hexagonal La2O3 [P-3m1], N on O's site next to N on O's site, charge +2, spin 1, on the O site with 6 La at a mean 2.73 Å and the O site with 4 La at a mean 2.39 Å, about Cs symmetry, nucleus: La with 6 O at 2.32 to 2.83 Å and 2 N at 2.61 to 2.93 Å, 2.93 Å from the atom with the most spin by DFT-HSE06 (remark: the isotropic part lacks core polarization) => smallest-magnitude principal value of the HFC tensor A(¹³⁹La) -3.15 MHz, principal ¹³⁹La hyperfine coupling of second-largest magnitude -5.46 MHz, lanthanum-139 principal hyperfine constant A_zz (largest in magnitude) 11.0 MHz
monoclinic HfO2, Al-La pair (Al_Hf–La_Hf), charge -1, spin 1/2, about C1 symmetry, nucleus: La with 8 O at 2.23 to 3.26 Å, part of the defect, 2.47 Å from the atom with the most spin by DFT-HSE06 (remark: this charge is never the stable one; the isotropic part lacks core polarization) => smallest-magnitude principal value of the HFC tensor A(¹³⁹La) 65.3 MHz, principal ¹³⁹La hyperfine coupling of second-largest magnitude 65.8 MHz, lanthanum-139 principal hyperfine constant A_zz (largest in magnitude) 127 MHz